compound  symmetry  theory  volume [A^3/atom]
AcMgTe  I4/mmm  r2SCAN+rVV10  33.5
Pd12Au6Sn  R-3, #148  r2SCAN  15.9